Sr2Pt3Al4Si [P-4m2] was studied in r2SCAN, where its density equals 7.55 g/cm³.
Within r2SCAN+U+rVV10, Cs3Ti2Br9 [Cmc2_1] is found to have a density of 4.33 g/cm³.
Within r2SCAN, Sr2Pd4Sb3As [P-4m2] is found to have a density of 7.63 g/cm³.
TaMo2O8 [Cm] was studied in r2SCAN+U, where its density equals 4.71 g/cm³.
Ba4SnI4 [C2/m] was studied in r2SCAN+rVV10, where its density equals 4.45 g/cm³.
ordered MgIn0.5Ga4.5 [P4/mmm] was studied in r2SCAN (remark: elastically unstable), where its density equals 5.88 g/cm³.
Ba2CaIn3Sn4 [P-4m2] was studied in r2SCAN (remark: elastically unstable), where its density equals 5.78 g/cm³.
Sc3Co2ZnIn3 [P-6] was studied in r2SCAN, where its density equals 6.70 g/cm³.
Cs2NpAt6 [Fm-3m] was studied in r2SCAN+rVV10, where its density equals 6.64 g/cm³.
Within r2SCAN, Ag4SeF2 [Fdd2] is found to have a density of 7.27 g/cm³.
La8S [P-62m] was studied in r2SCAN, where its density equals 6.03 g/cm³.
Within r2SCAN, La12Co6Ge [Im-3] is found to have a density of 6.71 g/cm³.
WS2 [P-6m2] was studied in r2SCAN+rVV10, where its density equals 7.35 g/cm³. In experiments on WS2 (phase not stated), the density is 7.5 g/cm³ (hexagonal).
Ta8Sn [I4/mmm] was studied in r2SCAN (remark: elastically unstable), where its density equals 15.7 g/cm³.
Within r2SCAN+rVV10, PuHBr2 [P6_3/mmc] is found to have a density of 7.18 g/cm³.
Within r2SCAN, Bi3AuO7 [C2221] is found to have a density of 9.73 g/cm³.
La2RhPt3Sb4 [P-4m2] was studied in r2SCAN, where its density equals 10.6 g/cm³.
Bi2CoO3(SO4) [Pbcm] was studied in r2SCAN+U+rVV10, where its density equals 6.90 g/cm³.
Within r2SCAN, Ag7Zn4Al [C2/m] is found to have a density of 9.06 g/cm³.
Ca3Cu2Si4O14 [C2/c] was studied in r2SCAN (remark: elastically unstable), where its density equals 3.59 g/cm³.
MgV3O4F4 [Pm] was studied in r2SCAN+U, where its density equals 3.77 g/cm³.
Sr2Cu4InGa3 [P-4m2] was studied in r2SCAN, where its density equals 6.39 g/cm³.
Within r2SCAN, Ba2Pd4ZnSn3 [P-4m2] is found to have a density of 7.83 g/cm³.
Within r2SCAN, argyrodite Cu8SiSe6 [Pmn2_1] is found to have a density of 6.31 g/cm³. In experiments on Cu8SiSe6 (phase not stated), the density is 6.27 g/cm³ (theoretical density from X-ray cell).